Task: estimate the r²SCAN+rVV10 result for Rb2Y2NpSe6 [C2/m].
Answer: bulk over shear modulus 1.68, longitudinal sound speed 3.44 km/s, transverse sound speed 1.98 km/s, mean sound speed 2.20 km/s, Debye temperature 205 K and minimum lattice thermal conductivity 0.40 W/(m K)

Q: What does r2SCAN give for Sc4GeCAs [I4mm] (remark: metallic, and in good metals electrons carry most of the heat)?
A: The bulk over shear modulus is 1.55, the longitudinal sound speed is 6.52 km/s, the transverse sound speed is 3.84 km/s, the mean sound speed is 4.25 km/s, the Debye temperature is 476 K and the minimum lattice thermal conductivity is 1.1 W/(m K).

Q: What does r2SCAN give for CaYMgIn [F-43m] (remark: metallic, and in good metals electrons carry most of the heat)?
A: The bulk over shear modulus is 1.49, the longitudinal sound speed is 4.52 km/s, the transverse sound speed is 2.69 km/s, the mean sound speed is 2.98 km/s, the Debye temperature is 293 K and the minimum lattice thermal conductivity is 0.60 W/(m K).

Task: estimate the r2SCAN result for SrRhGa5 [P4/mmm] (remark: metallic, and in good metals electrons carry most of the heat).
Answer: bulk over shear modulus 1.49, longitudinal sound speed 4.47 km/s, transverse sound speed 2.66 km/s, mean sound speed 2.95 km/s, Debye temperature 326 K and minimum lattice thermal conductivity 0.75 W/(m K)

Q: What does r2SCAN give for CaRhZnSi2 [I-4m2] (remark: metallic, and in good metals electrons carry most of the heat)?
A: The bulk over shear modulus is 2.06, the longitudinal sound speed is 5.91 km/s, the transverse sound speed is 3.21 km/s, the mean sound speed is 3.58 km/s, the Debye temperature is 416 K and the minimum lattice thermal conductivity is 1.0 W/(m K).

Q: What does r2SCAN give for SrCaPt2Sn4 [Amm2] (remark: metallic, and in good metals electrons carry most of the heat)?
A: The bulk over shear modulus is 2.41, the longitudinal sound speed is 3.45 km/s, the transverse sound speed is 1.78 km/s, the mean sound speed is 2.00 km/s, the Debye temperature is 206 K and the minimum lattice thermal conductivity is 0.47 W/(m K).

Q: What does r2SCAN give for CuNiS2 [Cmc21]?
A: The bulk over shear modulus is 3.81, the longitudinal sound speed is 5.02 km/s, the transverse sound speed is 2.21 km/s, the mean sound speed is 2.50 km/s, the Debye temperature is 293 K and the minimum lattice thermal conductivity is 0.82 W/(m K).

Q: What does r²SCAN+rVV10 give for LiGa(BO3)(OH)·H2O [Cc]?
A: The bulk over shear modulus is 1.90, the longitudinal sound speed is 5.24 km/s, the transverse sound speed is 2.91 km/s, the mean sound speed is 3.24 km/s, the Debye temperature is 440 K and the minimum lattice thermal conductivity is 1.3 W/(m K).

Task: estimate the r2SCAN result for Zr3Mn2Pd [P4/mmm] (remark: metallic, and in good metals electrons carry most of the heat).
Answer: bulk over shear modulus 2.61, longitudinal sound speed 4.48 km/s, transverse sound speed 2.26 km/s, mean sound speed 2.53 km/s, Debye temperature 283 K and minimum lattice thermal conductivity 0.71 W/(m K)

Q: What does r2SCAN give for SrY3Ru [P63/mmc] (remark: metallic, and in good metals electrons carry most of the heat)?
A: The bulk over shear modulus is 1.50, the longitudinal sound speed is 3.64 km/s, the transverse sound speed is 2.16 km/s, the mean sound speed is 2.39 km/s, the Debye temperature is 223 K and the minimum lattice thermal conductivity is 0.43 W/(m K).

Task: estimate the r²SCAN+U result for La2NiTiO6 [P21/c].
Answer: bulk over shear modulus 2.06, longitudinal sound speed 6.50 km/s, transverse sound speed 3.53 km/s, mean sound speed 3.94 km/s, Debye temperature 510 K and minimum lattice thermal conductivity 1.4 W/(m K)

Task: estimate the r2SCAN result for Mg4Zn3Ga4 [P2/m] (remark: metallic, and in good metals electrons carry most of the heat).
Answer: bulk over shear modulus 3.13, longitudinal sound speed 4.10 km/s, transverse sound speed 1.94 km/s, mean sound speed 2.19 km/s, Debye temperature 249 K and minimum lattice thermal conductivity 0.65 W/(m K)